We ran r2SCAN+rVV10 on Mg-doped wurtzite GaN with 6.25% cation substitution and compensating N vacancies on 2.08% of N sites (zero external stress, random alloy modelled by one Ga₄₅Mg₃N₄₇ SQS, no domain walls) and found that its clamped-ion piezoelectric constant e33 is -0.79 C/m², its internal-strain part of the piezoelectric constant e33 is 1.65 C/m² and its clamped-ion elastic constant C33 is 441 GPa.
We ran DD-PBE0 on HSE06 geometries on a vacancy on the Si sublattice in α-quartz SiO₂ (space group P3₂21, no. 154) (charge -1, spin 1/2, about C1 symmetry, nucleus: Si with 4 O at 1.61 to 1.64 Å, 1.64 Å from the atom with the most spin) (remark: this charge is never the stable one) and found that its net spin on the atom (in its Voronoi cell) is 0.001 electrons.
When an In atom (with a share of the trapped electrons; neighbours O at 2.21, 2.25, 2.30, 2.39 and 2.42 Å; nearest metal In at 2.87 Å; 2.76 Å from the defect) at interstitial H (charge -1; as a hydroxyl; nearest metals Ga at 2.3 Å, Zn at 2.6 Å, In at 2.8 Å, In at 2.8 Å and Zn at 2.9 Å) in InGaZnO₄ (amorphous, low density, 5.53 g/cm³) is calculated with r2SCAN (remark: such values missed their lab check, which had only other elements; a learned potential made the glass; it may ionize in a larger cell; metals trap two of the electrons, and in HSE06 such forms are almost never as stable as charge +1; includes a lasting rearrangement of the glass), the quadrupole coupling C_Q of ¹¹⁵In is -203 MHz and the field-gradient asymmetry η is 0.41.
We ran RPBE//rev-vdW-DF2 on NH₃ adsorbed on N(CH₃)₂-precovered Mo(110) with 4.5 N(CH₃)₂ per nm² (A = 1.12 nm²) (remark: the same calculation in rev-vdW-DF2 missed its lab check on clean surfaces; the layer rearranges into a higher form than its reference, and a lower one may exist) and found that its adsorption energy (negative if bound) is 0.22 eV and its change in adsorption energy from the clean surface (positive if weaker) is 0.88 eV.
When a subsurface F interstitial in NiSi(111) (Ni/Si termination) (axes b < a < c, the most weakly bound atom of an adsorbed layer of 10.4 F atoms/nm² (8 per cell), with the others left on the surface, most stable site 2.15 to 4.3 Å deep) is calculated with rev-vdW-DF2 (remark: a host atom moved far off its site), the vibrational frequency of F in the fixed host (lowest of three modes) is 170 cm⁻¹, the vibrational frequency of F in the fixed host (middle of three modes) is 247 cm⁻¹ and the vibrational frequency of F in the fixed host (highest of three modes) is 364 cm⁻¹.
When the complex formed by a N dopant on an O site and a Sr dopant on a Hf site in baddeleyite-type HfO₂ (charge +2, at a 3-fold site of O, C1 symmetry, local vibrational mode: the 2nd highest of 2) is calculated with r2SCAN, the share of the mode's kinetic energy (on the defect's N) is 0.58, the share of the mode's kinetic energy (on an O 1.40 Å from the defect's N) is 0.19 and the share of the mode's kinetic energy (on an O 1.34 Å from the defect's N) is 0.15.
We ran r2SCAN on HSE06 geometries on an interstitial H atom in wurtzite AlN (space group P6₃mc, no. 186) (charge 0, spin 1/2, about C3v symmetry, nucleus: Al with 4 N at 1.88 to 1.90 Å, 3.96 Å from the atom with the most spin, mean of 3 alike) (remark: this charge is never the stable one; the isotropic part lacks core polarization) and found that its isotropic ²⁷Al hyperfine coupling a is 30.0 MHz and its axial ²⁷Al hyperfine coupling b (A∥ = a + 2b) is 2.80 MHz.
We ran ωB97M-V//ωB97X-D3(BJ) on gaseous Mo(CO)4(OH2)⁻ (anion of: aquatetracarbonylmolybdenum) and found that its ground-state spin multiplicity is 2.
When interstitial hydrogen near the interface of a HfO₂/SiO₂ stack on Si₀.₇₅Ge₀.₂₅(001) strained to the Si lattice (6.6 Å from interface 4 on the Si₀.₇₅Ge₀.₂₅ side, bottom Si₀.₇₅Ge₀.₂₅(001) surface in contact with SiO₂, bound to 2 Si in the +1 charge state and 1 Si in the -1 state) is calculated with HSE06 (remark: one site in one model; this method missed its lab check), the isotropic Si-29 hyperfine coupling of the atom with the most spin (charge state 0) is -151.4 MHz.
When an O atom (bonded to 1 In and 2 Ga; to 1 In, 2 Ga and 1 Zn without the defect; 2.22 Å from the defect) at an O vacancy holding two H (charge 0; as two H on metals; the missing O was bonded to 1 In, 1 Ga and 1 Zn; nearest metals Zn at 1.5 Å, Ga at 2.0 Å, In at 2.2 Å, Ga at 2.8 Å and Zn at 3.7 Å) in amorphous In-Ga-Zn-O (In:Ga:Zn = 2:1:1) is calculated with r2SCAN (remark: not checked against measurements; a learned potential made the glass; with the core hole its sign may differ), the initial-state O 1s binding-energy shift (relative to its element's mean in the defect-free film) is 0.18 eV and the initial-state O 1s binding-energy shift (relative to the same atom without the defect) is 0.00 eV.
We ran r2SCAN+rVV10//rev-vdW-DF2 on the H-transfer step from adsorbed NHNH to the Ni(111) surface, NHNH* → NHN* + H* (remark: the same calculation in rev-vdW-DF2 missed its lab check) and found that its activation barrier from the adsorbed reactant is 1.14 eV and its energy of the transition state relative to the gas-phase reactant is -1.14 eV.
When O vacancy near the amorphous SiO₂/amorphous InGaZnO₄ interface (2.2 Å into the amorphous InGaZnO4 from interface 1, total charge 0, reaction: the O vacancy + H2 → 2 H on its cations) is calculated with r2SCAN (remark: one path at one site in one model; may include a change elsewhere in the stack; only H's modes are counted; not checked against measurements), the zero-point correction to the forward barrier (with hydrogen) is -0.082 eV, the zero-point correction to the forward barrier (with deuterium) is -0.058 eV, the zero-point correction to the reverse barrier (with hydrogen) is -0.057 eV, the zero-point correction to the reverse barrier (with deuterium) is -0.040 eV, the zero-point correction to the reaction energy (with hydrogen) is -0.025 eV and the zero-point correction to the reaction energy (with deuterium) is -0.018 eV.
We ran r2SCAN ΔSCF on r2SCAN+rVV10 geometries on a surface Ti atom (bonded to 8 Si, and to C of the adsorbate; level with the adsorbate-free surface's top heavy atom; one of 2 alike) beside intact adsorbed C2H4 on pristine (001) facet of C54-type TiSi₂ (areal coverage of 0.64 per square nanometer) (remark: its lab check passed, but had no case like this; the thin slab distorts; the surface is metastable, as it has a lower form) and found that its core-level Ti 2p3/2 binding-energy shift (relative to the substrate's own line) is 0.39 eV, its initial-state part of the Ti 2p3/2 shift (relative to the substrate's own line) is 0.73 eV and its final-state (screening) part of the Ti 2p3/2 shift (relative to the substrate's own line) is -0.34 eV.
When the acid dissociation [Pd(C₂H₃N₃)(H₂O)₃]²⁺ ⇌ [Pd(C₂H₃N₃)(OH)(H₂O)₂]⁺ + H⁺ in water (ligand, in any protonation state: 1,2,4-triazole) is calculated with ωB97M-V/C-PCM//B3LYP-D4 with no outer waters and a literature proton hydration energy (remark: the same calculation in ωB97M-V/SMD missed its lab check), the pKa at 25 °C is -4.2.
When the intermediate in the aqueous cleavage of the Si-N bond of Si(OH)3-NHSiH3 (a cluster model of silicon nitride) by HF with acetic acid (3 further explicit waters, etchant at 1 mol/L, its parts already together, associative path; at this point: adduct) is calculated with B3LYP-D4/C-PCM, the Si-N distance (bond to the leaving group) is 1.960 Å, the Si-F distance (new bond) is 1.724 Å and the angle between the new bond and the bond to the leaving group is 179 degrees.
When an isolated pair of neutral H and Ca atoms (lowest electronic state found, spin-unrestricted) is calculated with scalar-relativistic r2SCAN, the expectation value of S² (0.05 Å apart) is 1.28, the expectation value of S² (0.07 Å apart) is 1.31, the expectation value of S² (0.1 Å apart) is 1.38, the expectation value of S² (0.125 Å apart) is 3.75, the expectation value of S² (0.15 Å apart) is 0.76 and the expectation value of S² (0.2 Å apart) is 0.76.
We ran PBE0-D3(BJ)//ωB97X-D3(BJ) on gaseous Ca(OH) (name: hydroxocalcium) (remark: not checked against measurements) and found that its vertical ionization energy is 5.56 eV, its adiabatic ionization energy is 5.48 eV, its vertical electron affinity is 0.73 eV, its adiabatic electron affinity is 0.76 eV and its anion vertical detachment energy is 0.78 eV.
We ran r2SCAN on interstitial Y in amorphous Si₄O₅N₂ (q = 0 e, averaged over the simulation cells) (remark: not checked against measurements; a learned potential made the glass; charge or spin leaves the guest in some cells; a lower path may be missing) and found that its barrier to migrate 10 Å from its lowest site is 3.44 eV.
We ran harmonic transition-state theory on RPBE//rev-vdW-DF2 on the H-transfer step from adsorbed NHNH to the Rh(111) surface, NHNH* → NHN* + H* and found that its log10 of the forward rate constant in s⁻¹ (200 °C) is 5.5, its log10 of the forward rate constant in s⁻¹ (300 °C) is 6.8, its log10 of the forward rate constant in s⁻¹ (400 °C) is 7.8, its log10 of the backward rate constant in s⁻¹ (300 °C, per site at unit coverages) is 3.1 and its log10 of the reaction probability per collision from the gas (300 °C) is -1.3.
When O vacancy near the amorphous Al₂O₃/amorphous SiO₂ interface (a-Al₂O₃ side, 2.1 Å from interface 2, site with 3 Al nearest neighbors) is calculated with HSE06 (remark: one site in one model; a metastable level; includes a wider rearrangement of the stack; not converged with the cell's size; a lower structure may be missing; this method missed its lab check; includes rebonding), the vertical level above valence band of amorphous Al2O3 (charge +1 to +2) is 1.70 eV, the relaxation energy after the vertical transition (charge +1 to +2) is 2.01 eV and the mass-weighted displacement ΔQ between the charge states (+2/+1) is 4.3 amu^½ Å.
When an O vacancy in the near-interface region of amorphous Al₂O₃ on (001)-oriented bixbyite In₂O₃ (7.3 Å into the bixbyite In2O3 from interface 1, total charge +2, reaction: H in the O vacancy + H on a nearby anion → the vacancy + H2) is calculated with HSE06 (remark: one path at one site in one model; may include a change elsewhere in the stack; not checked against measurements), the forward barrier is 0.80 eV, the reverse barrier is 0.07 eV and the reaction energy (final less initial state) is 0.73 eV.
When an adlayer of C6H6 on Si-terminated TiSi(210) (axes b < c < a) (1.95 nm² cell) is calculated with rev-vdW-DF2 (remark: not checked against measurements), the mean adsorption energy per adsorbate (negative if bound) (4.1 per nm²) is -0.62 eV.
When the reaction PH3 → PH2* + H* (opening one of the surface's Si-Si bonds) on (110)-oriented silicon terminated with one hydrogen per topmost surface atom (supercell area of 1.25 nm²) is calculated with r2SCAN+rVV10 (remark: not checked against measurements), the reaction energy (from the separated reactants to the adsorbed products) is 0.24 eV.
We ran r2SCAN-D4/SMD//B3LYP-D4 on the aqueous cleavage of the Si-O bond of SiF3-OSi(OSiH3)3 (a cluster model of SiO2) by HF (3 further explicit waters, etchant at 1 mol/L, associative path) (remark: this method missed its lab check; the change with temperature is unreliable) and found that its log10 of the Eyring rate per bond in s⁻¹ (80 °C, 1 mol/L of etchant) is 7.5.
We ran HSE06 on r2SCAN geometries on an In atom (bonded to 5 O; 3.16 Å from the defect) at interstitial H (charge -1; as a hydroxyl; nearest metals Ga at 2.5 Å, Zn at 2.7 Å, In at 2.7 Å, Zn at 3.1 Å and In at 3.2 Å) in amorphous In-Ga-Zn-O (In:Ga:Zn = 4:1:1) (remark: such values missed their lab check, which had only other elements; a learned potential made the glass; it may ionize in a larger cell; metals trap two of the electrons, and in HSE06 such forms are almost never as stable as charge +1) and found that its quadrupole coupling C_Q of ¹¹⁵In is 91 MHz.
We ran optB88-vdW//r2SCAN+rVV10 on the reaction O-H* + Ru(EtCp)2 → O-Ru(EtCp)* + EtCpH (Ru(EtCp)2 = bis(ethylcyclopentadienyl)ruthenium) at a full inhibitor layer of ethanol (bound by EtOH + OH* → C2H5O* + H2O; 4.7 per nm²), less one molecule per cell, on a-Ta₂O₅ (4.7 OH/nm²) (supercell area of 1.27 nm²) (remark: not checked against measurements; one patch of a glass that a learned potential made; the slab has a lower form) and found that its reaction energy (from the separated reactants to the adsorbed products) is 0.24 eV and its reaction energy (from the separated reactants to the separated products) is 1.01 eV.
We ran HSE06 on substitutional Ni in cubic diamond (C) (charge state +1, 1 unpaired electron) (remark: rough, as its spin state depends on the k-points) and found that its distance from Ni to C (the nearest C) is 1.75 Å and its distance from Ni to C (the 2nd to 4th nearest C) is 1.75 Å.
When an interstitial Cr atom in FeSi-type RuSi (space group P2₁3, no. 198) is calculated with r2SCAN (remark: this charge state isn't settled), the distance from the Cr atom to its nearest neighbour, Si (charge +2) is 2.15 Å.
When a Na dopant on a Sb site in rhombohedral Sb₂Te₃ (space group R3̄m, no. 166) is calculated with HSE06 + a hydrogenic model with r2SCAN's band mass (remark: an unsure finite-size correction; spin-orbit coupling matters here, and is left out; this method missed its lab check), the transition level above valence band (0/-1) is 0.00 eV, the transition level below conduction band (0/-1) is 0.43 eV, the transition level above valence band (-1/-2) is 0.00 eV and the transition level below conduction band (-1/-2) is 0.43 eV.
We ran ωB97X-D3(BJ) on gaseous SiCpF (name: (cyclopentadienyl)fluorosilicon) and found that its shortest Si-C distance (center to ligand) is 2.154 Å, its longest Si-C distance (center to ligand) is 2.810 Å, its Si-F distance is 1.636 Å and its Cp-Si-F angle is 124 degrees.
When the reaction Mg* + Cl* + H2O(g) → Mg(OH)* + HCl(g) at a top Mg atom (originally bonded to 5 Cl) on (101̄4) MgCl₂ (cell area 1.56 nm²) is calculated with r2SCAN+rVV10 (remark: not checked against measurements), the reaction energy of the ligand's uptake is 0.00 eV.
When the tetragonal polymorph of Hf₀.₅Zr₀.₅O₂ (P42/nmc) with 6.25% of its cation sites taken by Ga and 6.25% by Ta (zero external stress, random alloy modelled by one Hf₁₄Zr₁₄Ga₂Ta₂O₆₄ SQS) is calculated with PBEsol (remark: not checked against measurements; the tetragonal cell has distorted in this method), the calculated band gap (counting any defect levels) is 3.79 eV.